Computed values

HSE06 (relaxed in HSE06) predicts that a substitutional chlorine impurity (Cl_O) in low-density (5.24 g cm⁻³) amorphous InGaZnO4 (at an O site originally bonded to Ga at 1.84 Å, Ga at 1.84 Å, Zn at 2.04 Å) (remark: a learned potential made the glass; not checked against measurements; one site in one model) has a reaction energy for filling the oxygen vacancy with ½Cl2 (charge state 0 → +1, Fermi level at the CBM, negative if favorable) of -1.39 eV and a reaction energy for filling the oxygen vacancy with ½Cl2 (charge state +2 → +1, Fermi level at the CBM, negative if favorable) of -2.41 eV.